First-principles data

Task: estimate the DFT (r2SCAN) result for a Ba₄Zn₄Ge₁₉(02-21) slab (R3c).
Answer: surface formation energy 0.74 J m⁻²

Task: estimate the DFT (r2SCAN) result for the (20-3) surface of BaLa2O4 (P21/m).
Answer: surface formation energy 0.49 J m⁻²

Q: What does DFT (r2SCAN) give for the (213) surface of HfZr2N4 (I-42d)?
A: The surface formation energy is 2.01 J m⁻².

Task: estimate the r2SCAN+rVV10 result for a RhPt₂(102) slab (I4/mmm).
Answer: surface formation energy 2.39 J m⁻²